First-principles data

We ran DFT-PBEsol on the (11-20) face of VSiC2 [No. 160] (thickness t = 6.2 Å) and found that its electron work function is 4.58 eV.
When the (110) face of Ni5Pt [No. 47] (thickness t = 4.2 Å) is calculated with DFT-PBE, the mean nearest-neighbor separation is 2.461 Å, the film thickness (nucleus to nucleus) is 2.206 Å and the minimum nearest-neighbour distance is 2.429 Å.
We ran DFT-PBEsol on ZnGaAlO4 [No. 74] and found that its volume is 9.9 Å³ per atom.
We ran r²SCAN+D3(BJ) on a neutral P-on-As antisite (site 6 of 6) in GaAl6PAs6 [P1] (28-atom cell) and found that its calculated max. energy gap near E_F is 1.773 eV and its calculated energy separation between the highest filled and lowest empty states is 1.773 eV.